First-principles data

Within SCAN, PtNi3Si4 [Cmc21] (strained +2.25% in shear between [100] and [010]) is found to have a calculated bandgap of 0.0 eV.
HfSn2TiS8 [C2/m] (+3.6% isotropic strain within the (001) plane) was studied in r²SCANh, where its calculated bandgap equals 0.7 eV.
La2MgN3 [Immm] was studied in HSE, where its calculated bandgap equals 0.0 eV.
Within DFT-LDA, C20H8N2S4 [P21/c] is found to have a calculated bandgap of 1.9 eV.
Sb2STe2 [Cm] (at 3 GPa) was studied in rev-vdW-DF2 (remark: doubtful: the gap is so narrow that the bands may be crossed or inverted), where its calculated bandgap equals 0.1 eV.
Within RS-DDH, LiAgCrO4 [I-4] (+3.6% uniaxial strain parallel to [001]) is found to have a calculated bandgap of 4.1 eV.
Within LC-ωPBE, CaTiH6 [R-3] is found to have a calculated bandgap of 5.2 eV.
ScPt5Sb [P4/mmm] was studied in HISS, where its calculated bandgap equals 0.0 eV.